Simulation summary

At the DFT-PBE level, trigonal AlB₅N₆ (space group P3m1) (+1% [11̄00] uniaxial strain) shows a total energy per atom referenced to zero strain of 1.321 meV per atom and a uniaxial normal stress (compression negative) of 6.622 GPa.
At the PW91 level, rutile germanium(IV) oxide (space group P4₂/mnm) shows a ΔE relative to C2/c of -68.74 meV per atom.
According to DFT-PBEsol, orthorhombic CdGeO₄Zn (space group Pmc2₁) has an electron band mass of 0.17 mₑ.
At the GFN1-xTB (tight binding) level, Sn4GeSi3 (space group R3m) (+1% biaxial strain in the (0001) plane, other dimensions held) shows a total energy per atom referenced to zero strain of 1.143 meV per atom and a mean biaxial stress (tension positive) of 0.781 GPa.